- H-terminated Si(100)-(2×1) (one H per dimer atom) vs. a-SiO2 (4.1 OH/nm²), initial uptake of tricarbonyl(trimethylenemethane)ruthenium after the inhibitor trimethoxy(propyl)silane (100 Pa; a full layer wherever it stays), precursor at 10 Pa: transition-state theory on ωB97M-V//r2SCAN+rVV10 (no better than guessing on published processes) (remark: r2SCAN+rVV10 missed its lab check on sticking probabilities; first steps on ideal surfaces, not a film's selectivity; one patch of a glass that a learned potential made; the reference surface relaxed to a lower form; the slab has a lower form; this approach missed its lab check on selectivity; uptake on H-terminated Si is rough) log10 of the ratio of the uptake rate on H-terminated Si to that on SiO2 at 150 °C -10.5, log10 of the ratio of the uptake rate on H-terminated Si to that on SiO2 at 250 °C -7.1